Simulation summary

[LAK on r2SCAN geometries] non-crystalline InGaZnO4 formed by cooling at 3 kelvin per picosecond, O atom (bonded to 2 In and 1 Ga; 3.39 Å from the defect) at interstitial H (charge -1; as H on metal; nearest metals Zn at 1.7 Å, Ga at 1.8 Å, Ga at 3.0 Å, Zn at 3.3 Å and Ga at 3.3 Å) (remark: such values missed their lab check; a learned potential made the glass; usually not the lowest form at this charge; includes a lasting rearrangement of the glass): quadrupole coupling C_Q of ¹⁷O = 3.43 MHz